## Sr6AlGaO2 (Fm-3m)
PBEsol results
density of states within about 0.4 eV of the Fermi level: 0.705 states/eV per atom
shear modulus (Hill average): 22.09 GPa
Young's modulus (Hill average): 56.53 GPa
highest zone-centre vibration of the computed cell: 305.4 cm⁻¹
Poisson's ratio (Hill average): 0.280
longitudinal speed of sound in a polycrystal: 4.186 km/s

## (110)-oriented ScPt2In surface (Fm-3m), 6.9 Å film
r²SCAN results
mean distance to the nearest neighbour: 2.745 Å
distance between the film's outermost nuclei: 5.017 Å
shortest distance between two atoms: 2.664 Å

## ZrPd2Cu (Pmmn), (100) surface, 6.8 Å film
HISS+SOC results
remark: doubtful: it includes the strain energy of another functional's geometry
surface energy: 1.63 J/m²

## (11-20)-oriented Mg2Zn3Se2Te3 surface (R3m), 8.5 Å film
r²SCAN results
electron affinity: 3.31 eV

## MgCd3Zn2S6 (P31m), (10-10) surface, 6.0 Å film
PBEsol results
electron affinity: 3.81 eV

## (110)-oriented V5Mo3 surface (P4/mmm), 8.5 Å film
HSE06 results
calculated band gap: 0.00 eV

## full-Heusler MnCo2Al, Ir substituting for Co (IrCo), 1 in 16
LDA results
remark: doubtful: it includes the strain energy of another functional's geometry
substitution energy: -0.21 eV

## BeHgGeSe4 (I-4), Sb substituting for Ge (SbGe), 1 in 5
PBEsol results
substitution energy: 1.19 eV